Simulation summary

r²SCAN+rVV10 run on MgCaP₂Se₆ in R3, #146, 2D sheet, 1-layer slab finished: electron affinity = 4.01 eV
HSE06 run on NiRb₂Sb₂ in Cmcm, #63, (100) surface plane, 14.7 Å thick film finished: electron affinity = 2.30 eV
TM run on BeCsBr₃ in Cmc2₁, #36, (010) surface plane, 14.2 Å thick film (remark: doubtful: the cells may differ in a second way, such as a distortion that only some of them made, so their differences needn't come from the stated change) finished: electron affinity = 1.78 eV
r²SCAN run on SnAt₂, Al at the Sn position in a sheet, substituted fraction x = 1/12 finished: electron affinity = 3.91 eV
rev-vdW-DF2 run on Sn₇MgO₈ in Amm2, #38, 2D sheet, 1-layer slab (remark: doubtful) finished: electron affinity = 2.66 eV
LDA run on ScY₃C₂Se₂ in P3m1, #156, (11-20) surface plane, 7.3 Å thick film finished: electron affinity = 3.06 eV
HSEsol run on Zn₂MgSrF₈ in Cmmm, #65, (010) surface plane, 7.0 Å thick film finished: electron affinity = 2.70 eV
rVV10 run on V₂MgO₂F₈ in C2/m, #12, 2D sheet, 1-layer slab finished: electron affinity = 6.60 eV
optB88-vdW run on PtSnZrS₆ in Cm, #8, 2D sheet, 1-layer slab finished: electron affinity = 5.42 eV
PBEsol run on Sc₄GeO₈ in C2/m, #12, (100) surface plane, 15.1 Å thick film finished: electron affinity = 5.03 eV
HSE06 run on aluminum selenide in Imm2, #44, (110) surface plane, 14.5 Å thick film finished: electron affinity = 3.70 eV
PBEsol run on Rb2PdH4 in I4/mmm, (100) surface, 15.0 Å film finished: electron affinity = 2.24 eV
WC run on RhCs₄O₄ in I4/m, #87, (100) surface plane, 8.6 Å thick film (remark: not the ground state) finished: electron affinity = 0.77 eV
HSE06 run on CdCu₂GeSSe₃ in Cm, #8, (010) surface plane, 8.0 Å thick film finished: electron affinity = 4.15 eV
vdW-DF2 run on Zn₂HgBeS₄ in R3m, #160, (11-20) surface plane, 5.6 Å thick film finished: electron affinity = 4.48 eV
r²SCAN+rVV10 run on GaInS₂ in P2₁/m, #11, (010) surface plane, 9.2 Å thick film finished: electron affinity = 3.60 eV
PBEsol run on CuBO2 in I-42d, (110) surface, 12.2 Å film finished: electron affinity = 3.80 eV
HISS run on SnPbS₂ in P-3m1, #164, (10-10) surface plane, 4.7 Å thick film finished: electron affinity = 3.86 eV
optB86b-vdW run on Mg2CdS2Se in Cmc21, (100) surface, 6.2 Å film finished: electron affinity = 3.55 eV
r²SCAN run on scandium niobate in C2/c, #15, (010) surface plane, 5.2 Å thick film (remark: doubtful: the cells may differ in a second way, such as a distortion that only some of them made, so their differences needn't come from the stated change) finished: electron affinity = 2.85 eV
rev-vdW-DF2 run on PtTeCl₂ in P-1, #2, 2D sheet, 1-layer slab finished: electron affinity = 5.44 eV
PBEsol+D3(BJ) run on BiSn₃LiTe₅, (11-20) slab, roughly 9 angstroms thick, using the ordered phase's crystallographic axes, outermost tin atoms replaced by lead finished: electron affinity = 3.75 eV
PBEsol run on ZnCaTeO₅ in C2/c, #15, (110) surface plane, 10.1 Å thick film finished: electron affinity = 4.23 eV
HISS run on Ag₂CaGeF₈ in Cmmm, #65, (010) surface plane, 3.8 Å thick film finished: electron affinity = 3.21 eV
HISS+SOC run on TiWO₄ in P2₁, #4, (001) surface plane, 15.2 Å thick film finished: electron affinity = 5.66 eV
HSE06 run on ScBN₂ in P3m1, #156, (11-20) surface plane, 4.6 Å thick film finished: electron affinity = 1.51 eV
LDA run on HfSSe, neutral antisite Se on the Hf sublattice (next to 2 S and 4 Se) in a sheet, calculated in a cell of 36 atoms finished: electron affinity = 5.25 eV
PBEsol run on Ga₆P₅Sb in Cm, #8, (010) surface plane, 17.6 Å thick film finished: electron affinity = 4.42 eV
r²SCAN+rVV10 run on Ga3Al2As3Sb2 in Cm, (010) surface, 6.2 Å film finished: electron affinity = 4.83 eV
HSE06 run on RuRb₂Cl₅Br in I4mm, #107, (100) surface plane, 14.1 Å thick film finished: electron affinity = 5.53 eV
HSE12 run on thortveitite-type manganese pyroarsenate, (110) surface plane, 10.4 Å thick film (remark: not the ground state) finished: electron affinity = 3.55 eV
PBEsol run on SnSi₄C in Imm2, #44, (100) surface plane, 3.6 Å thick film finished: electron affinity = 4.03 eV